We ran PET-OMat-S (machine-learned potential) on SnWMoSe5S (space group Cm) (remark: doubtful: it includes the strain energy of another functional's geometry) and found that its formation energy referenced to the Cm phases of SnWMoS6 and SnWMoSe6 is -10.06 meV per atom.